When K substituting for Ti in RuTi (space group Pm-3m, cubic) is calculated with DFT-r2SCAN, the Bader charge on K is 0.47 e, the local magnetic moment on K is 0 μ_B, the defect relaxation volume is 8.9 Å^3, the minimum K-Ru distance is 2.77 Å and the minimum K-Ti distance is 3.09 Å.
We ran DD-r2SCAN on a nearest-neighbor O_As–Ga_As pair in cubic GaAs (in its lowest form at each charge) and found that its ε(0/−1) − Ev is 0.47 eV, its d(ET − EV)/dp, 0/-1 level is -12 meV/GPa and its pressure coefficient of the (0/-1) transition level relative to the conduction band, as depth below the CBM is 125 meV/GPa.
When the combined attack of HF and H3O⁺ on a GeH2(OH)-SiH3 cluster representing SiGe with Ge–Si bond rupture in aqueous medium (3 further explicit waters, etchant at 1 mol/L, its parts already together, direct path with no adduct) is calculated with LC-ωPBE-D3(BJ)/SMD//B3LYP-D4 (remark: this method missed its lab check; the change with temperature is unreliable; ωB97M-V's barriers for Ge and SiGe are far above those from measured etch rates), the base-10 logarithm of the per-bond Eyring rate in s⁻¹ at 80 °C and a pre-associated etchant concentration of 1 mol L⁻¹ is -15.4.
We ran r2SCAN+rVV10 on Zr(NEtMe)4 adsorbed on β-Si3N4(0001) with 6.0 OH and 6.0 NH per nm² (coverage 0.67 per nm², intact) (remark: the surface is metastable, as it has a lower form; at best metastable, as a reacted form is lower in r2SCAN+rVV10) and found that its surface deformation energy is 0.26 eV, its adsorbate deformation energy is 0.17 eV, its interaction energy of adsorbate and substrate frozen in their adsorbed geometries is -1.36 eV and its nonlocal dispersion contribution to the adsorption energy is -0.66 eV.